Simulation summary

At the r²SCAN level, orthorhombic SrPdCuZn2 (Imm2) shows a reflectance at a wavelength of 450 nm of 59 %, a reflectance at a wavelength of 550 nm of 66 %, a reflectance at a wavelength of 633 nm of 73 % and a reflectance at a wavelength of 650 nm of 73 %.
At the r²SCAN level, LaNi2 (C2/m) shows a reflectance at a wavelength of 450 nm of 56 %, a reflectance at a wavelength of 550 nm of 55 %, a reflectance at a wavelength of 633 nm of 56 % and a reflectance at a wavelength of 650 nm of 56 %.
At the r²SCAN level, monoclinic Ti6N5 (C2/m) shows a reflectance at a wavelength of 450 nm of 62 %, a reflectance at a wavelength of 550 nm of 68 %, a reflectance at a wavelength of 633 nm of 71 % and a reflectance at a wavelength of 650 nm of 71 %.
At the r²SCAN level, La2Pd3AgGe4 (P-4m2) shows a reflectance at a wavelength of 450 nm of 42 %, a reflectance at a wavelength of 550 nm of 48 %, a reflectance at a wavelength of 633 nm of 49 % and a reflectance at a wavelength of 650 nm of 52 %.
At the r²SCAN level, orthorhombic Sc2TiIr3 (Cmmm) shows a reflectance at a wavelength of 450 nm of 44 %, a reflectance at a wavelength of 550 nm of 46 %, a reflectance at a wavelength of 633 nm of 52 % and a reflectance at a wavelength of 650 nm of 53 %.
At the r²SCAN level, cubic ScHfZn4 (F-43m) shows a reflectance at a wavelength of 450 nm of 42 %, a reflectance at a wavelength of 550 nm of 60 %, a reflectance at a wavelength of 633 nm of 65 % and a reflectance at a wavelength of 650 nm of 65 %.
At the r²SCAN level, Sc4NBrCl4 (C2/m) shows a reflectance at a wavelength of 450 nm of 27 %, a reflectance at a wavelength of 550 nm of 42 %, a reflectance at a wavelength of 633 nm of 31 % and a reflectance at a wavelength of 650 nm of 30 %.
At the r²SCAN level, La2PdAgZn4 (Amm2) shows a reflectance at a wavelength of 450 nm of 53 %, a reflectance at a wavelength of 550 nm of 60 %, a reflectance at a wavelength of 633 nm of 56 % and a reflectance at a wavelength of 650 nm of 57 %.
According to r²SCAN, tetragonal YAl2Ge (P4/mmm) has a reflectance at a wavelength of 450 nm of 67 %, a reflectance at a wavelength of 550 nm of 65 %, a reflectance at a wavelength of 633 nm of 65 % and a reflectance at a wavelength of 650 nm of 66 %.
At the r²SCAN level, orthorhombic BaCa2Ag4 (Immm) shows a reflectance at a wavelength of 450 nm of 64 %, a reflectance at a wavelength of 550 nm of 66 %, a reflectance at a wavelength of 633 nm of 67 % and a reflectance at a wavelength of 650 nm of 68 %.
According to r²SCAN, trigonal Mg2Rh3Bi (P-3m1) has a reflectance at a wavelength of 450 nm of 49 %, a reflectance at a wavelength of 550 nm of 56 %, a reflectance at a wavelength of 633 nm of 54 % and a reflectance at a wavelength of 650 nm of 53 %.
At the r²SCAN level, Hf2GaSb3 (P-4m2) shows a reflectance at a wavelength of 450 nm of 50 %, a reflectance at a wavelength of 550 nm of 43 %, a reflectance at a wavelength of 633 nm of 45 % and a reflectance at a wavelength of 650 nm of 44 %.
At the r²SCAN level, ZrVMo (Imma) shows a reflectance at a wavelength of 450 nm of 61 %, a reflectance at a wavelength of 550 nm of 64 %, a reflectance at a wavelength of 633 nm of 64 % and a reflectance at a wavelength of 650 nm of 64 %.
According to r²SCAN, hexagonal ZrRhGe (P-62m) has a reflectance at a wavelength of 450 nm of 52 %, a reflectance at a wavelength of 550 nm of 51 %, a reflectance at a wavelength of 633 nm of 48 % and a reflectance at a wavelength of 650 nm of 49 %.
According to r²SCAN, orthorhombic Ag2Au3Zn6 (Cmmm) has a reflectance at a wavelength of 450 nm of 69 %, a reflectance at a wavelength of 550 nm of 74 %, a reflectance at a wavelength of 633 nm of 76 % and a reflectance at a wavelength of 650 nm of 76 %.
At the r²SCAN level, tetragonal La2Rh3CuGa4 (P-4m2) shows a reflectance at a wavelength of 450 nm of 54 %, a reflectance at a wavelength of 550 nm of 59 %, a reflectance at a wavelength of 633 nm of 55 % and a reflectance at a wavelength of 650 nm of 55 %.
At the r²SCAN level, tetragonal YMgSn (I4/mmm) shows a reflectance at a wavelength of 450 nm of 43 %, a reflectance at a wavelength of 550 nm of 47 %, a reflectance at a wavelength of 633 nm of 44 % and a reflectance at a wavelength of 650 nm of 43 %.
At the r²SCAN level, tetragonal CrCo5P (P4/mmm) shows a reflectance at a wavelength of 450 nm of 63 %, a reflectance at a wavelength of 550 nm of 64 %, a reflectance at a wavelength of 633 nm of 64 % and a reflectance at a wavelength of 650 nm of 63 %.
According to r²SCAN, monoclinic Pd2ZnAl8 (C2/m) has a reflectance at a wavelength of 450 nm of 72 %, a reflectance at a wavelength of 550 nm of 67 %, a reflectance at a wavelength of 633 nm of 67 % and a reflectance at a wavelength of 650 nm of 68 %.
According to r²SCAN, hexagonal Ir6Sn5B2 (P-62m) has a reflectance at a wavelength of 450 nm of 44 %, a reflectance at a wavelength of 550 nm of 46 %, a reflectance at a wavelength of 633 nm of 47 % and a reflectance at a wavelength of 650 nm of 48 %.
According to r²SCAN, MgPtZn (P-6m2) has a reflectance at a wavelength of 450 nm of 61 %, a reflectance at a wavelength of 550 nm of 67 %, a reflectance at a wavelength of 633 nm of 68 % and a reflectance at a wavelength of 650 nm of 68 %.
At the r²SCAN level, Mg2Ir4In2B (I4/mmm) shows a reflectance at a wavelength of 450 nm of 40 %, a reflectance at a wavelength of 550 nm of 50 %, a reflectance at a wavelength of 633 nm of 51 % and a reflectance at a wavelength of 650 nm of 51 %.
At the r²SCAN level, BaPd6As4 (P-6m2) shows a reflectance at a wavelength of 450 nm of 42 %, a reflectance at a wavelength of 550 nm of 44 %, a reflectance at a wavelength of 633 nm of 53 % and a reflectance at a wavelength of 650 nm of 55 %.
At the r²SCAN level, orthorhombic NiPS (Pmn2_1) shows a reflectance at a wavelength of 450 nm of 47 %, a reflectance at a wavelength of 550 nm of 41 %, a reflectance at a wavelength of 633 nm of 36 % and a reflectance at a wavelength of 650 nm of 36 %.
According to r²SCAN, hexagonal HfTiSi (P-62m) has a reflectance at a wavelength of 450 nm of 40 %, a reflectance at a wavelength of 550 nm of 51 %, a reflectance at a wavelength of 633 nm of 56 % and a reflectance at a wavelength of 650 nm of 56 %.
At the r²SCAN level, monoclinic Hf2Cu2Ga3 (C2/m) shows a reflectance at a wavelength of 450 nm of 50 %, a reflectance at a wavelength of 550 nm of 51 %, a reflectance at a wavelength of 633 nm of 51 % and a reflectance at a wavelength of 650 nm of 51 %.
According to r²SCAN, tetragonal HfPt5As (P4/mmm) has a reflectance at a wavelength of 450 nm of 62 %, a reflectance at a wavelength of 550 nm of 55 %, a reflectance at a wavelength of 633 nm of 53 % and a reflectance at a wavelength of 650 nm of 53 %.
At the r²SCAN level, U2N2Se (P-3m1) shows a reflectance at a wavelength of 450 nm of 28 %, a reflectance at a wavelength of 550 nm of 25 %, a reflectance at a wavelength of 633 nm of 29 % and a reflectance at a wavelength of 650 nm of 30 %.
According to r²SCAN, monoclinic CaAu3AlSn (C2/c) has a reflectance at a wavelength of 450 nm of 67 %, a reflectance at a wavelength of 550 nm of 68 %, a reflectance at a wavelength of 633 nm of 70 % and a reflectance at a wavelength of 650 nm of 70 %.
At the r²SCAN level, monoclinic MoRh2Pt4 (C2/m) shows a reflectance at a wavelength of 450 nm of 73 %, a reflectance at a wavelength of 550 nm of 75 %, a reflectance at a wavelength of 633 nm of 75 % and a reflectance at a wavelength of 650 nm of 75 %.
According to r²SCAN, cubic TiNbVMo (F-43m) has a reflectance at a wavelength of 450 nm of 54 %, a reflectance at a wavelength of 550 nm of 54 %, a reflectance at a wavelength of 633 nm of 52 % and a reflectance at a wavelength of 650 nm of 53 %.
At the r²SCAN level, orthorhombic Pd5PtAg6 (Immm) shows a reflectance at a wavelength of 450 nm of 50 %, a reflectance at a wavelength of 550 nm of 57 %, a reflectance at a wavelength of 633 nm of 61 % and a reflectance at a wavelength of 650 nm of 61 %.